CsAgF3 (C2/m, No. 12) by HSE06 (remark: doubtful: the cells may be in different spin or electronic states, so their differences needn't come from the stated change) → density of states within about 0.4 eV of the Fermi level 0.158 states/eV per atom
Ti2Ni (Fd-3m) by rVV10 → density of states within about 0.4 eV of the Fermi level 1.478 states/eV per atom
Ni2AgCuIn8 (P422, No. 89), Fe_Ni defect (site 2 of 2), substitution level 1/4 by r²SCAN+rVV10 → density of states within about 0.4 eV of the Fermi level 0.419 states/eV per atom, spin polarisation near the Fermi level -7.44 %, net spin moment of the cell 3.147 μB, largest spin moment on one atom 2.832 μB
Cu8In3Sn (Cm, No. 8), neutral N_i defect, 36 atoms/cell by BEEF-vdW → density of states within about 0.4 eV of the Fermi level 0.264 states/eV per atom